First-principles data

* dipotassium tritelluride in Pnma, No. 62, (201) surface plane, terminated by 2 Te over Te: r2SCAN+rVV10 surface energy per unit area 0.27 J m-2
* Cu2PSe4 in I-42m, No. 121, (101) surface plane, terminated by Se over Cu: r2SCAN surface energy per unit area 0.27 J m-2
* IrLa4Se2S in P2/m, No. 10, (001) surface plane, terminated by a half layer of Se over La: r2SCAN+rVV10 surface energy per unit area 1.17 J m-2
* Pb2HF10P in P-1, No. 2, (101) surface plane, terminated by Pb over F: r2SCAN+rVV10 surface energy per unit area 0.38 J m-2
* Bi2Se2S in R-3m, No. 166, (0001) surface plane, terminated by Se over Bi: r2SCAN+rVV10 surface energy per unit area 0.15 J m-2
* SnNi4Zr in F-43m, No. 216, (100) surface plane, terminated by a half layer of Zr over 2 Ni: r2SCAN surface energy per unit area 1.77 J m-2
* Al2Au3Sr in Pnma, No. 62, (100) surface plane, terminated by Au over Sr: r2SCAN surface energy per unit area 0.90 J m-2
* B2 ZnY in Pm-3m, No. 221, (111) surface plane, terminated by a half layer of Zn over Y: r2SCAN surface energy per unit area 1.29 J m-2
* CuPd2Mg in Fm-3m, No. 225, (111) surface plane, terminated by a half layer of Mg over Pd: r2SCAN surface energy per unit area 1.71 J m-2
* Ba2OTe in P4/nmm, No. 129, (001) surface plane, terminated by Ba over Te: r2SCAN+rVV10 surface energy per unit area 0.30 J m-2
* BaCuP2O7 in P-1, (01-1) surface, ending in O over O, Ba and CuPO2: r2SCAN surface energy per unit area 0.58 J m-2
* CaH6S4O16 in P-1, No. 2, (010) surface plane, terminated by 2 H (out of H2O2) over 2 O (out of H2O2) and O: r2SCAN+rVV10 surface energy per unit area 0.27 J m-2
* palladium monoselenide in P4_2/m, No. 84, (100) surface plane, terminated by a half layer of Pd over 2 Se: r2SCAN surface energy per unit area 0.80 J m-2
* CeTl2P2S7 in P2_1/c, No. 14, (001) surface plane, terminated by TlS over P: r2SCAN+rVV10 surface energy per unit area 0.56 J m-2
* olivine-type Mg2SiS4, (100) surface plane, terminated by Mg over 2 S: r2SCAN surface energy per unit area 0.47 J m-2
* EuAl2Ge2 in P-3m1, (0001) surface, ending in Al over Ge: r2SCAN surface energy per unit area 0.90 J m-2
* Sr2Cr3O8 in P-1, (010) surface, ending in O over O and Sr: r2SCAN+U surface energy per unit area 0.76 J m-2
* VTiF6 in Fm-3m, No. 225, (100) surface plane, terminated by F over TiVF4: r2SCAN+U surface energy per unit area 0.50 J m-2
* ZrCaSi2O7 in C2, No. 5, (001) surface plane, terminated by a half layer of O over Si: r2SCAN surface energy per unit area 1.83 J m-2
* C14 Mn2Nb, (0001) surface plane, terminated by a half layer of Mn over Nb: r2SCAN surface energy per unit area 2.68 J m-2
* CoPd2Pt2 in I4/mmm, (103) surface, ending in Pd over Pt: r2SCAN surface energy per unit area 1.82 J m-2
* PdLaGe2 in Cmcm, No. 63, (001) surface plane, terminated by PdLaGe2 over PdLaGe2: r2SCAN surface energy per unit area 0.96 J m-2
* Ba4Si3Br2 in P2_1/c, No. 14, (10-1) surface plane, terminated by Ba over Ba and Br: r2SCAN+rVV10 surface energy per unit area 0.62 J m-2
* Zr2CN in P4/mmm, No. 123, (100) surface plane, terminated by a half layer of ZrC over ZrN: r2SCAN surface energy per unit area 2.34 J m-2
* Al(OH)2I·2H2O in C2/c, No. 15, (110) surface plane, terminated by H over I: r2SCAN+rVV10 surface energy per unit area 0.21 J m-2
* Sr3Fe2O7 in I4/mmm, (101) surface, ending in half a plane of O over FeO, O and Sr: r2SCAN surface energy per unit area 1.14 J m-2
* SmPdSb in P63/mmc, (0001) surface, ending in half a plane of Sm over PdSb: r2SCAN surface energy per unit area 1.18 J m-2
* MnCoGe in Pnma, (001) surface, ending in Mn over Ge: r2SCAN surface energy per unit area 1.85 J m-2
* CuPt-ordered In2SbAs, (11-20) surface plane, terminated by In2SbAs over In2SbAs: r2SCAN+rVV10 surface energy per unit area 0.56 J m-2
* Rh2SrO4 in Pmmn, No. 59, (001) surface plane, terminated by a half layer of O over a half layer of Rh, Sr, a half layer of O and 4 O: r2SCAN surface energy per unit area 1.67 J m-2
* TaHfC2 in P4/mmm, No. 123, (110) surface plane, terminated by TaHfC2 over TaHfC2: r2SCAN surface energy per unit area 1.65 J m-2
* SnCd2As4 in Pnma, No. 62, (100) surface plane, terminated by As over Cd2SnAs: r2SCAN+rVV10 surface energy per unit area 0.59 J m-2